Computed values

Calculations on AlBN2 (space group Pmm2, No. 25) with r2SCAN+rVV10 yield a calculated energy gap of 3.19 eV.
With PBE+D3, we obtain for Cd2SSe (space group P4/mmm, No. 123) a calculated energy gap of 0.00 eV.